{"formula": "fluorite cadmium fluoride", "sg": "Fm-3m", "xc": "RPBE", "elastic constant C33 [GPa]": 146, "elastic constant C44 [GPa]": 10.5, "elastic constant C66 [GPa]": 10.5, "experiment": "C44 = 22 GPa (fluorite, single crystal, 295 K)"}